Crystal  Space group  System  Theory  Energy relative to the unstrained cell [meV/atom]  Mean in-plane stress, positive in tension [GPa]
ZrO2  #29  under biaxial strain of -3% in the (001) plane  PBEsol  30.67  -14.74
18R-ZnS  -  under biaxial strain of +0.5% in the (0001) plane  PBE  0.352  0.697